Simulation summary

formula  symmetry  case  functional  remark  result
(110)-oriented Si4TaTi surface  F222, No. 22  8.3 Å slab  PBE  -  avg. NN distance rNN 2.523 Å; slab thickness between the outermost nuclei 7.298 Å; shortest interatomic contact 2.484 Å
Sr  -  (311) film, thickness ≈ 8 Å, Cs substituted for the outermost Sr  PBEsol  -  avg. NN distance rNN 4.112 Å; out-of-plane distance between the outermost atoms 9.119 Å; nearest-neighbour distance from a substitution site to the rest of the slab 4.640 Å
(001)-oriented FeB-type BMn surface  -  4.1 Å slab  PBEsol  doubtful  avg. NN distance rNN 1.874 Å; slab thickness between the outermost nuclei 2.945 Å; shortest interatomic contact 1.663 Å
(010)-oriented N2Na3O6P surface  Imm2, No. 44  5.2 Å slab  r2SCAN  -  avg. NN distance rNN 1.595 Å; slab thickness between the outermost nuclei 3.500 Å; shortest interatomic contact 1.266 Å